Computed values

silver orthoborate in No. 194; r2SCAN+rVV10; resistivity times mean free path along worst axis: 214 ×10⁻¹⁶ Ω m²
LaNiZnAl in No. 160; DFT (r2SCAN); field gradient Vzz (Al): 2.95 ×10²¹ V/m²; field gradient's asymmetry (Al): 0.00; quadrupole coupling size (Al): 10.5 MHz; highest NQR line (Al): 3.14 MHz
Ce₂N₂Te in No. 139; DFT (r2SCAN); energy above hull: 0.0 meV/atom; cohesive energy: 5.75 eV/atom; density: 7.08 g/cm³; formation energy with spin-orbit coupling: -1.798 eV/atom
YPd₂Ge in No. 62; DFT (r2SCAN); volume: 18 Å³/atom